When GaN:Mn (P63mc, [Mn] = 1.2×10²¹ cm⁻³, 2.78% of Ga sites) (periodic dopant array, charge state q = 0, cell fixed to the undoped r2SCAN lattice, local symmetry 3m, no SOC) is calculated with TASK on r2SCAN geometries (remark: not checked against measurements), the doping-induced conduction band edge shift (aligned at the host cores) is 0.055 eV, the spectral weight retained by the conduction band edge is 99 %, the CBM weight on Mn is 0.4 % and the minority-spin CBM minus majority-spin CBM is 0.033 eV.
We ran TASK on r2SCAN geometries on CdTe (F-43m) with Sb on 1.56% of the Te sites (2.3×10²⁰ cm⁻³) (periodic array of neutral dopants, at the undoped r2SCAN+rVV10 lattice, no spin-orbit coupling) (remark: not checked against measurements; its carriers are neither clearly free nor bound) and found that its doping-induced conduction band edge shift (aligned at the host cores) is 0.027 eV, its spectral weight retained by the conduction band edge is 100 % and its CBM weight on Sb is 0.6 %.
When the 3C polytype of SiC (F-43m) with zinc substituting for 3.12% of the carbon at a dopant density of 1.5×10²¹ cm⁻³ (neutral dopants in a periodic supercell, undoped r2SCAN lattice parameters, without SOC) is calculated with LAK on r2SCAN geometries (remark: not checked against measurements), the doping-induced conduction band edge shift (aligned at the host cores) is 0.067 eV, the spectral weight retained by the conduction band edge is 95 %, the CBM weight on Zn is 3.6 % and the minority-spin CBM minus majority-spin CBM is 0.042 eV.
We ran TASK on r2SCAN geometries on F-43m ZnSe containing 6.9×10²⁰ cm⁻³ of Cu_Zn defects (3.12% of Zn sites) (neutral dopants in a periodic supercell, undoped r2SCAN lattice parameters, without SOC) (remark: not checked against measurements; its carriers are neither clearly free nor bound) and found that its doping-induced conduction band edge shift (aligned at the host cores) is 0.034 eV, its spectral weight retained by the conduction band edge is 100 %, its CBM weight on Cu is 0.8 % and its minority-spin CBM minus majority-spin CBM is 0.005 eV.
When Mg-doped cubic BN (F-43m) with 1.56% of the B sites substituted (1.3×10²¹ cm⁻³) (neutral dopants in a periodic supercell, undoped r2SCAN lattice parameters, without SOC) is calculated with TASK on r2SCAN geometries (remark: not checked against measurements; its carriers are neither clearly free nor bound), the doping-induced conduction band edge shift (aligned at the host cores) is 0.033 eV, the spectral weight retained by the conduction band edge is 98 %, the CBM weight on Mg is 0.9 % and the minority-spin CBM minus majority-spin CBM is 0.001 eV.